First-principles data

Within r²SCAN, KAlSiO4 in I-4 is found to have a directionally averaged hole effective mass (harmonic mean) of 2.397 m_0. Be₂PN₃ in Cmc2₁, #36 was studied in r²SCAN, where its ε(0) equals 8.7. Within PBEsol, In₂B₂AsP₃ in Pm, #6 is found to have a Debye temperature from elastic constants of 398.4 K. Within PBEsol+DMFT, LaCo₂BSi in I4mm, #107 is found to have a maximum PM-phase persistent d-shell moment of 0.095 μB, a max. d-shell μ_inst of 1.394 μB and an effective mass enhancement of 1.163. Within AK13, KAlSbH in R3m is found to have a direction-averaged optical dielectric constant of 5.266 and a directionally averaged long-wavelength refractive index of 2.295. Al₃InAs₄ (aluminum indium arsenide) in P4̄3m, #215 (at 3 GPa) was studied in HSE06, where its calculated minimum vertical band gap equals 2.175 eV. Within r²SCAN, Zn2Ga3AlO8 in R-3m (-3% biaxial strain in the (0001) plane) is found to have a lowest ω_opt(Γ) (< 0 if imaginary) of 121.7 cm-1, a direction-averaged optical dielectric constant of 3.630, a directionally averaged long-wavelength refractive index of 1.905 and a linear birefringence (e-ray index minus o-ray index) of 0.015. BaCa₂MgO (barium calcium magnesium oxide) in P4/mmm, #123 was studied in LDA (remark: without LO-TO splitting), where its highest phonon wavenumber at q = 0 (without LO–TO splitting) equals 239 cm-1. the Sr-Sn compound SrSn₂ in Pnma, #62 was studied in optB88-vdW, where its calculated band gap Eg equals 0.00 eV. Cd₅S₂Te₃ in Imm2, #44 was studied in PET-MAD-S 1.6 (machine-learned potential), where its bulk modulus equals 44 GPa. the Sr-Cu-Sn compound SrCuSn in P6₃/mmc, #194 (on the lattice of SrCuGe) was studied in HSE06, where its calculated band gap Eg equals 0.00 eV. NaCd₂AlS₄ (sodium cadmium aluminum sulfide) in I4̄2m, #121 was studied in LDA, where its directionally averaged hole effective mass (harmonic mean) equals 0.790 m_0. Within optB88-vdW, W3Te4S2 in P1 is found to have a directionally averaged hole effective mass (harmonic mean) of 1.166 m_0 and an enthalpy of mixing ΔH_mix from the R3m end members WS₂ and WTe₂ of 13.53 meV per atom. In₂Al₂NP₃ in Pmm2, #25 (-1.5% uniaxial strain along [010]) was studied in HSE06, where its a-axis lattice constant equals 3.879 Å, its lattice constant b equals 7.547 Å, its c-axis lattice parameter equals 5.395 Å, its ρ equals 4.106 g cm⁻³, its mean nearest-neighbour distance equals 2.202 Å and its minimum first-shell distance around P equals 2.358 Å. Within r²SCAN, the La-Au-Ga compound LaAuGa₆ in P4/mmm, #123 (at 20 GPa) is found to have an a-axis lattice constant of 4.257 Å, a c-axis lattice parameter of 7.381 Å, a ρ of 9.362 g cm⁻³, a mean nearest-neighbour distance of 2.509 Å, a minimum first-shell distance around La of 3.177 Å and a maximum distance from La to its first-shell neighbors of 3.221 Å. Within PET-OMAD-S (machine-learned potential), Nb₄Ge₃Sn in Pm, #6 is found to have an atomic volume of 18.6 A^3/atom.